Simulation summary

[LDA] monoclinic NaS₄Sn₂Y (P2/m): theoretical min. direct gap = 0.585 eV
[PBE] monoclinic As₃Co₂Sr₂ (C2/m): heat of formation = -0.63 eV/atom
[r2SCAN] BaPbTa2O6 (P4/mmm), -2% biaxial strain in the (001) plane: lattice parameter a = 3.992 Å, length of lattice vector c = 8.277 Å, mass density = 10.10 g/cm^3, average nearest-neighbor distance ⟨dNN⟩ = 2.176 Å, distance from tantalum to the closest atom in its first coordination shell = 1.996 Å, longest Ta–neighbour distance in the first coordination sphere = 2.071 Å
[PET-OMat-S (machine-learned potential)] orthorhombic GaNOZn (Pca2₁), -3% uniaxial strain along [100]: strain energy = 6.630 meV atom⁻¹, applied uniaxial stress (σ > 0 for tension) = -5.790 GPa
[PBEsol+DMFT] trigonal MnO₆SrW (P312): highest long-lived on-site d-electron moment in the paramagnetic (PM) phase = 2.949 Bohr magnetons, max. instantaneous d moment = 3.151 Bohr magnetons
[PBEsol] dolomite-type MgCdC2O6 (R-3), -4.5% uniaxial strain along [11-20], other dimensions held (remark: doubtful): hole effective mass (harmonic mean over directions) = 2.305 m_e
[PET-MAD-S 1.6+D3(BJ) (machine-learned potential)] triclinic C₁₈H₁₂Br₄ (P-1): lowest zone-center optical phonon frequency (negative if imaginary) = 40.22 cm-1
[r2SCANh] trigonal thallium(I) telluride (P-3m1), +4.5% biaxial strain in the (0001) plane, other dimensions held: theoretical min. direct gap = 1.311 eV
[MACE-MPA-0 (machine-learned potential)] Al8C2S7O (Cm), -1.5% biaxial strain in the (010) plane: strain energy = 2.869 meV atom⁻¹, ⟨σ∥⟩ (tension positive) = -1.629 GPa
[r2SCAN] monoclinic N₂Ra (C2/c), -0.75% biaxial strain in the (010) plane: longest Ra–neighbour distance in the first coordination sphere = 3.132 Å, lattice strain Δd/d0 of the (010) planes = 0.762 %
[LDA] Sr2Au4AgSn3 (P-4m2) (remark: doubtful: it includes the strain energy of another functional's geometry): heat of formation = -0.56 eV/atom
[PBEsol] triclinic AgCu₃Hf₂S₄Se₂ (P1): me* = 1.05 m_e
[PBEsol] orthorhombic PbSeSnTe (Pmm2), -0.5% uniaxial strain along [100]: strain energy = 0.130 meV atom⁻¹, applied uniaxial stress (σ > 0 for tension) = -0.254 GPa
[TASK] tetragonal zinc metatitanate (I4/mcm): theoretical min. direct gap = 3.144 eV [lab value: ZnTiO3 (R-3): band gap = 3.1 eV]
[r2SCAN] Cs2RhF6 (P-3m1): C44 = 11.49 GPa, largest single-site spin moment (m_max) = 0.654 Bohr magnetons, Poisson's ratio νH in the Hill approximation = 0.310, polycrystalline longitudinal elastic wave velocity vl = 2.870 km/s, transverse acoustic velocity vT in polycrystalline form = 1.507 km/s, Debye characteristic temperature from elastic data = 189.6 K
[LDA (VWN)] trigonal dimanganese nitride (P-31m): net spin moment = 1.29 μB/atom
[r2SCAN] trigonal AlAu₆La₂ (P-3m1), -1.6% uniaxial strain along [0001]: lattice parameter a = 6.407 Å, length of lattice vector c = 5.479 Å, mass density = 12.67 g/cm^3, average nearest-neighbor distance ⟨dNN⟩ = 2.723 Å, distance from gold to the closest atom in its first coordination shell = 2.603 Å, longest Au–neighbour distance in the first coordination sphere = 3.444 Å
[PBEsol] cubic PbPtSr (P2₁3): volume per atom = 29.4 Å3/atom
[PET-OMat-S (machine-learned potential)] orthorhombic CuMnSi₄Y₂ (Amm2): arithmetic mean of the Voigt and Reuss shear moduli = 37.94 GPa, Hill Young's modulus EH = 101.3 GPa, Poisson's ratio νH in the Hill approximation = 0.335, polycrystalline longitudinal elastic wave velocity vl = 5.542 km/s, transverse acoustic velocity vT in polycrystalline form = 2.760 km/s, Debye characteristic temperature from elastic data = 358.4 K
[rSCAN] Cs2YScS4 (P-3m1) (remark: doubtful: it includes the strain energy of another functional's geometry): heat of formation = -2.05 eV/atom
[MACE-MPA-0 (machine-learned potential)] Ta2RuPt (Cmmm), -0.8% uniaxial strain along [001] (remark: doubtful): strain energy = 0.459 meV atom⁻¹, applied uniaxial stress (σ > 0 for tension) = -1.125 GPa
[BEEF-vdW] cubic HfPd₃ (Pm-3m): incompressibility = 168 GPa
[PBEsol] orthorhombic La₃S₇Ta (Cmcm), +3% biaxial strain in the (001) plane, other dimensions held: theoretical energy gap = 0.97 eV
[SG4] Mo4CrSi3 (I4/mcm): N(E) within ~0.4 eV of EF = 0.695 states/eV per atom